First-principles data

Compound; Case; Functional; Remark; Result
gaseous CF3Br; name: bromotrifluoromethane; ωB97M-V//ωB97X-D3(BJ); a structure keeps a stray imaginary mode; energy of the relaxed cation relative to the cation at the neutral geometry -0.46 eV
β-Si3N4(0001) with 6.0 NH2 and 6.0 NH per nm²; "reaction N-SiH2I* + H → N-SiHI* + H2 (hydrogen abstraction by a radical; following N-H* + SiH2I2 → N-SiH2I* + HI; the grafted Si is bonded to one NH of the surface), 1.50 nm² cell"; rev-vdW-DF2//r2SCAN+rVV10; "not checked against measurements; no saddle was found"; overall barrier height including desorption, max(E_j − E_i) over all states i and later states j 0.07 eV